Simulation summary

1. amorphous 2:1:1 indium-gallium-zinc oxide, O atom (bonded to 1 In and 2 Ga; 3.46 Å from the defect) at an O vacancy with one H 2.3 Å away (charge -1; as H on metal; the missing O was bonded to 1 In, 1 Ga and 1 Zn; the metals nearest to the vacant site are Ga at 1.6 Å, In at 1.8 Å, Zn at 2.6 Å, Zn at 2.9 Å and Ga at 3.4 Å): LAK on r2SCAN geometries (remark: such values missed their lab check; a learned potential made the glass; metals trap two of the electrons, and in HSE06 such forms are almost never as stable as charge +1) ¹⁷O NMR quadrupolar coupling parameter C_Q 4.79 MHz
2. amorphous In-Ga oxide (In:Ga = 2:1), O atom (bonded to 2 In and 1 Ga; 2.68 Å from the defect) at an O vacancy holding two H (charge 0; as two H on metals; the missing O was bonded to 4 In; nearest metals In at 2.2 Å, In at 2.2 Å, In at 2.3 Å, In at 2.4 Å and Ga at 3.7 Å): r²SCAN (remark: such values missed their lab check; a learned potential made the glass) ¹⁷O NMR quadrupolar coupling parameter C_Q 5.65 MHz, asymmetry parameter of the nuclear quadrupole interaction 0.66
3. amorphous In-Zn oxide (In:Zn = 1:5), O atom (bonded to 4 Zn at 1.93 to 2.49 Å), defect-free, quenched sample 3: r2SCAN with semicore states (remark: such values missed their lab check; a learned potential made the glass) ¹⁷O NMR quadrupolar coupling parameter C_Q 3.41 MHz
4. amorphous Ga-Zn oxide (Ga:Zn = 5:1), O atom (bonded to 3 Ga at 1.86 to 1.92 Å), defect-free, quenched sample 7: r2SCAN with semicore states (remark: such values missed their lab check; a learned potential made the glass) ¹⁷O NMR quadrupolar coupling parameter C_Q 5.09 MHz
5. amorphous 5:1:6 indium-gallium-zinc oxide, O atom (bonded to 1 In and 3 Zn; 3.00 Å from the defect) at an O vacancy holding one H (charge +1; as H on metal; the missing O was bonded to 4 Zn; nearest metals Zn at 1.9 Å, Zn at 1.9 Å, Zn at 1.9 Å, Zn at 2.2 Å and Ga at 3.4 Å): LAK on r2SCAN geometries (remark: such values missed their lab check; a learned potential made the glass) ¹⁷O NMR quadrupolar coupling parameter C_Q 1.66 MHz
6. amorphous oxide of Ga and Zn in the atomic ratio 1:1, O atom (bonded to 1 Ga and 2 Zn; 3.10 Å from the defect) at an O vacancy holding one H (charge -1; as H on metal; the missing O was bonded to 2 Ga and 1 Zn; nearest metals Ga at 1.7 Å, Ga at 2.0 Å, Zn at 2.2 Å, Ga at 3.6 Å and Ga at 3.6 Å): r²SCAN (remark: such values missed their lab check; a learned potential made the glass; metals trap two of the electrons) ¹⁷O NMR quadrupolar coupling parameter C_Q 4.77 MHz, asymmetry parameter of the nuclear quadrupole interaction 0.45
7. amorphous oxide of In and Zn in the atomic ratio 1:2, O atom (bonded to 3 In and 2 Zn; to 2 In and 2 Zn without the defect; 3.18 Å from the defect) at an O vacancy holding one H (charge +1; as H on metal; the missing O was bonded to 3 In and 2 Zn; nearest metals Zn at 1.9 Å, In at 2.1 Å, In at 2.5 Å, In at 2.7 Å and Zn at 2.7 Å): HSE06 on r2SCAN geometries (remark: such values missed their lab check; a learned potential made the glass) ¹⁷O NMR quadrupolar coupling parameter C_Q 3.97 MHz
8. amorphous 2:1:3 indium-gallium-zinc oxide, O atom (bonded to 2 In and 1 Ga; 2.83 Å from the defect) at an O vacancy holding one H (charge -1; as H on metal; the missing O was bonded to 2 In and 2 Zn; nearest metals In at 1.4 Å, In at 2.3 Å, Zn at 2.4 Å, Zn at 3.1 Å and Zn at 3.1 Å): HSE06 on r2SCAN geometries (remark: such values missed their lab check; a learned potential made the glass; it may ionize in a larger cell; metals trap two of the electrons, and in HSE06 such forms are almost never as stable as charge +1) ¹⁷O NMR quadrupolar coupling parameter C_Q 4.69 MHz
9. amorphous 3:2:1 indium-gallium-zinc oxide, O atom (bonded to 3 In and 1 Ga; 3.08 Å from the defect) at an O vacancy (charge 0; the missing O was bonded to 3 In and 1 Ga; nearest metals Ga at 1.6 Å, In at 2.0 Å, In at 2.6 Å, In at 2.6 Å and In at 3.6 Å): r²SCAN (remark: such values missed their lab check; a learned potential made the glass) ¹⁷O NMR quadrupolar coupling parameter C_Q -2.28 MHz, asymmetry parameter of the nuclear quadrupole interaction 0.71
10. amorphous Ga-Zn oxide (Ga:Zn = 2:1), O atom (bonded to 2 Ga and 1 Zn; 2.87 Å from the defect) at interstitial H (charge -1; as H on metal; nearest metals Zn at 1.7 Å, Zn at 1.7 Å, Ga at 2.5 Å, Ga at 3.1 Å and Ga at 3.3 Å): r²SCAN (remark: such values missed their lab check; a learned potential made the glass; usually not the lowest form at this charge; includes a lasting rearrangement of the glass) ¹⁷O NMR quadrupolar coupling parameter C_Q 6.12 MHz, asymmetry parameter of the nuclear quadrupole interaction 0.41
11. amorphous oxide of In and Zn in the atomic ratio 5:1, O atom (bonded to 4 In; 3.92 Å from the defect) at interstitial H (charge -1; as a hydroxyl; nearest metals Zn at 2.5 Å, In at 2.6 Å, In at 2.6 Å, In at 2.7 Å and In at 3.1 Å): LAK on r2SCAN geometries (remark: such values missed their lab check; a learned potential made the glass; it may ionize in a larger cell; metals trap two of the electrons, and in HSE06 such forms are almost never as stable as charge +1; includes a lasting rearrangement of the glass) ¹⁷O NMR quadrupolar coupling parameter C_Q 2.42 MHz
12. amorphous 1:4:1 indium-gallium-zinc oxide, O atom (bonded to 3 Ga; to 1 In and 2 Ga without the defect; 3.26 Å from the defect) at an O vacancy holding one H (charge -1; as H on metal; the missing O was bonded to 1 In, 1 Ga and 1 Zn; nearest metals Ga at 1.7 Å, In at 2.0 Å, Zn at 2.2 Å, Ga at 3.2 Å and Ga at 3.7 Å): LAK on r2SCAN geometries (remark: such values missed their lab check; a learned potential made the glass; metals trap two of the electrons, and in HSE06 such forms are almost never as stable as charge +1) ¹⁷O NMR quadrupolar coupling parameter C_Q 6.10 MHz
13. amorphous Ga2O3, O atom (bonded to 3 Ga; 3.69 Å from the defect) at an O vacancy holding one H (charge +1; as H on metal; the missing O was bonded to 3 Ga; nearest metals Ga at 1.9 Å, Ga at 2.2 Å, Ga at 2.2 Å, Ga at 3.2 Å and Ga at 3.4 Å): LAK on r2SCAN geometries (remark: such values missed their lab check; a learned potential made the glass) ¹⁷O NMR quadrupolar coupling parameter C_Q 5.40 MHz
14. amorphous oxide of In and Ga in the atomic ratio 3:1, O atom (neighbours In at 2.10 Å (which has 5 O), In at 2.18 Å (5 O), In at 2.35 Å (5 O), In at 2.38 Å (5 O); 2.6 Å from the defect) at an O vacancy holding two H (charge 0; as two H on metals; the missing O was bonded to 4 In; nearest metals In at 2.2 Å, In at 2.2 Å, In at 2.2 Å, In at 2.4 Å and In at 3.7 Å): HSE06 on r2SCAN geometries (remark: such values missed their lab check; a learned potential made the glass) ¹⁷O NMR quadrupolar coupling parameter C_Q -1.87 MHz, asymmetry parameter of the nuclear quadrupole interaction 0.42
15. amorphous 1:1:2 indium-gallium-zinc oxide, O atom (bonded to 1 In, 1 Ga and 2 Zn; 3.49 Å from the defect) at an O vacancy with one H 3.4 Å away (charge -1; as H on metal; the missing O was bonded to 1 Ga and 3 Zn; the metals nearest to the vacant site are Zn at 1.5 Å, Ga at 1.6 Å, Zn at 2.8 Å, Zn at 3.3 Å and Zn at 3.4 Å): r²SCAN (remark: such values missed their lab check; a learned potential made the glass; metals trap two of the electrons, and in HSE06 such forms are almost never as stable as charge +1) ¹⁷O NMR quadrupolar coupling parameter C_Q 2.09 MHz, asymmetry parameter of the nuclear quadrupole interaction 0.18
16. amorphous oxide of In and Zn in the atomic ratio 1:1, O atom (bonded to 1 In and 2 Zn at 1.92 to 2.06 Å), defect-free, quenched sample 7: LAK on r2SCAN geometries (remark: such values missed their lab check; a learned potential made the glass) ¹⁷O NMR quadrupolar coupling parameter C_Q 3.23 MHz
17. melt-quenched amorphous InGaZnO4 (quench rate 3 K/ps), O atom (bonded to 3 In and 1 Ga at 1.80 to 2.52 Å), defect-free, quenched sample 6: r2SCAN with semicore states (remark: such values missed their lab check; a learned potential made the glass; the sign means little, as η is near 1) ¹⁷O NMR quadrupolar coupling parameter C_Q -2.30 MHz
18. amorphous oxide of In and Ga in the atomic ratio 1:2, O atom (bonded to 1 In and 2 Ga; 2.50 Å from the defect) at an O vacancy (charge +2; the missing O was bonded to 1 In and 3 Ga; nearest metals Ga at 1.8 Å, Ga at 2.3 Å, In at 2.8 Å, Ga at 3.2 Å and Ga at 3.5 Å): r²SCAN (remark: such values missed their lab check; a learned potential made the glass) ¹⁷O NMR quadrupolar coupling parameter C_Q 4.21 MHz, asymmetry parameter of the nuclear quadrupole interaction 0.46
19. amorphous In-Ga-Zn oxide (In:Ga:Zn = 10:1:1), O atom (neighbours In at 2.16 Å (which has 6 O), In at 2.16 Å (6 O), In at 2.18 Å (6 O), In at 2.19 Å (5 O); 3.65 Å from the defect) at an O vacancy (charge +2; the missing O was bonded to 2 In and 1 Ga; nearest metals Ga at 2.1 Å, In at 2.4 Å, In at 2.4 Å, Zn at 2.9 Å and In at 3.5 Å): LAK on r2SCAN geometries (remark: such values missed their lab check; a learned potential made the glass) ¹⁷O NMR quadrupolar coupling parameter C_Q 0.41 MHz, asymmetry parameter of the nuclear quadrupole interaction 0.29
20. amorphous oxide of In and Ga in the atomic ratio 1:5, O atom (bonded to 3 Ga at 1.81 to 2.03 Å), defect-free, quenched sample 5: LAK on r2SCAN geometries (remark: such values missed their lab check; a learned potential made the glass) ¹⁷O NMR quadrupolar coupling parameter C_Q 4.43 MHz
21. amorphous oxide of In and Ga in the atomic ratio 1:1, O atom (bonded to 3 In and 1 Ga; 2.87 Å from the defect) at interstitial H (charge -1; as a hydroxyl; nearest metals In at 2.5 Å, In at 2.5 Å, In at 2.6 Å, In at 2.8 Å and Ga at 3.0 Å): HSE06 on r2SCAN geometries (remark: such values missed their lab check; a learned potential made the glass; metals trap two of the electrons, and in HSE06 such forms are almost never as stable as charge +1; includes a lasting rearrangement of the glass) ¹⁷O NMR quadrupolar coupling parameter C_Q -2.74 MHz
22. amorphous 1:1:4 indium-gallium-zinc oxide, O atom (bonded to 1 In and 3 Zn at 1.96 to 2.17 Å), defect-free, quenched sample 6: LAK on r2SCAN geometries (remark: such values missed their lab check; a learned potential made the glass; the sign means little, as η is near 1) ¹⁷O NMR quadrupolar coupling parameter C_Q -2.29 MHz
23. amorphous 1:3:2 indium-gallium-zinc oxide, O atom (bonded to 1 In, 1 Ga and 1 Zn; 3.14 Å from the defect) at an O vacancy (charge 0; the missing O was bonded to 2 In and 1 Ga; nearest metals In at 1.3 Å, In at 1.8 Å, Ga at 2.9 Å, Zn at 3.3 Å and Zn at 3.5 Å): r²SCAN (remark: such values missed their lab check; a learned potential made the glass) ¹⁷O NMR quadrupolar coupling parameter C_Q -4.49 MHz, asymmetry parameter of the nuclear quadrupole interaction 0.52
24. amorphous 1:2:1 indium-gallium-zinc oxide, O atom (bonded to 1 In and 2 Ga; 3.08 Å from the defect) at an O vacancy holding one H (charge -1; as H on metal; the missing O was bonded to 1 In, 1 Ga and 1 Zn; nearest metals Ga at 1.6 Å, Zn at 1.7 Å, In at 2.5 Å, Zn at 3.2 Å and Ga at 3.2 Å): HSE06 on r2SCAN geometries (remark: such values missed their lab check; a learned potential made the glass; metals trap two of the electrons, and in HSE06 such forms are almost never as stable as charge +1) ¹⁷O NMR quadrupolar coupling parameter C_Q 6.16 MHz
25. amorphous oxide of Ga and Zn in the atomic ratio 1:2, O atom (bonded to 1 Ga and 3 Zn; 3.43 Å from the defect) at an O vacancy with one H 2.4 Å away (charge -1; as H on metal; the missing O was bonded to 1 Ga and 3 Zn; the metals nearest to the vacant site are Zn at 1.6 Å, Ga at 1.8 Å, Zn at 2.0 Å, Zn at 2.5 Å and Zn at 3.5 Å): r²SCAN (remark: such values missed their lab check; a learned potential made the glass; metals trap two of the electrons, and in HSE06 such forms are almost never as stable as charge +1) ¹⁷O NMR quadrupolar coupling parameter C_Q -3.30 MHz, asymmetry parameter of the nuclear quadrupole interaction 0.63
26. amorphous oxide of In and Zn in the atomic ratio 2:1, O atom (bonded to 3 In; 1.84 Å from the defect) at an O vacancy holding two H (charge +2; as one H on metal and a hydroxyl; the missing O was bonded to 4 In; nearest metals In at 2.1 Å, In at 2.3 Å, In at 2.3 Å, In at 2.7 Å and Zn at 3.7 Å): HSE06 on r2SCAN geometries (remark: such values missed their lab check; a learned potential made the glass) ¹⁷O NMR quadrupolar coupling parameter C_Q 4.99 MHz
27. amorphous 2:3:1 indium-gallium-zinc oxide, O atom (bonded to 1 In and 2 Ga at 1.84 to 2.23 Å), defect-free, quenched sample 5: LAK on r2SCAN geometries (remark: such values missed their lab check; a learned potential made the glass) ¹⁷O NMR quadrupolar coupling parameter C_Q 5.52 MHz
28. amorphous oxide of Ga and Zn in the atomic ratio 1:5, O atom (bonded to 4 Zn; 3.20 Å from the defect) at an O vacancy holding two H (charge +2; as one H on metal and a hydroxyl; the missing O was bonded to 4 Zn; nearest metals Zn at 1.9 Å, Zn at 1.9 Å, Zn at 2.3 Å, Zn at 2.9 Å and Zn at 3.1 Å): r²SCAN (remark: such values missed their lab check; a learned potential made the glass) ¹⁷O NMR quadrupolar coupling parameter C_Q 2.04 MHz, asymmetry parameter of the nuclear quadrupole interaction 0.29
29. amorphous In2O3, O atom (bonded to 4 In at 2.12 to 2.52 Å), defect-free, quenched sample 7: LAK on r2SCAN geometries (remark: such values missed their lab check; a learned potential made the glass) ¹⁷O NMR quadrupolar coupling parameter C_Q -3.32 MHz
30. amorphous 2:1:2 indium-gallium-zinc oxide, O atom (bonded to 2 In, 1 Ga and 1 Zn; to 1 In, 1 Ga and 1 Zn without the defect; 3.74 Å from the defect) at an O vacancy (charge +2; the missing O was bonded to 2 In, 1 Ga and 1 Zn; nearest metals Ga at 1.6 Å, Zn at 2.1 Å, In at 2.6 Å, In at 2.8 Å and Zn at 3.4 Å): r²SCAN (remark: such values missed their lab check; a learned potential made the glass) ¹⁷O NMR quadrupolar coupling parameter C_Q 2.91 MHz, asymmetry parameter of the nuclear quadrupole interaction 0.77
31. amorphous 3:1:2 indium-gallium-zinc oxide, O atom (bonded to 3 In and 1 Ga; 2.73 Å from the defect) at an O vacancy with one H 2.0 Å away (charge -1; as H on metal; the missing O was bonded to 3 In; the metals nearest to the vacant site are In at 1.7 Å, In at 1.7 Å, In at 2.2 Å, Ga at 3.6 Å and Ga at 3.6 Å): r²SCAN (remark: such values missed their lab check; a learned potential made the glass; metals trap two of the electrons, and in HSE06 such forms are almost never as stable as charge +1) ¹⁷O NMR quadrupolar coupling parameter C_Q -2.94 MHz, asymmetry parameter of the nuclear quadrupole interaction 0.33